r²SCAN-D4//ωB97X-D3(BJ) run on gas-phase dissociative ionization e⁻ + Hf(NMe2)3(OMe) → Hf(NMe2)3⁺ + OCH3 + 2 e⁻ (remark: not checked against measurements) finished: thermochemical threshold energy at 0 K = 10.28 eV